DFT results

| compound | case | theory | zero-point energy [eV] |
|---|---|---|---|
| gaseous RuMe3⁺ | triplet, cation of: trimethylruthenium | ωB97X-D3(BJ) | 2.898 |